When CuRb2Sb (#63) (temperature: 300, doping: 18) is calculated with r2SCAN meta-GGA, the Fermi surface complexity factor at an electron concentration of 10¹⁸ cm⁻³ and 300 K is 1.0, the n-type power factor anisotropy at 300 K (best-axis peak over worst-axis value at the same doping) is 2.1, the p-type Fermi surface complexity factor Nv*K* (10¹⁸ cm⁻³, 300 K) is 1.6 and the peak σS² along the most favourable axis relative to σS² along the least favourable axis at equal p-type doping (300 K) is 12.3.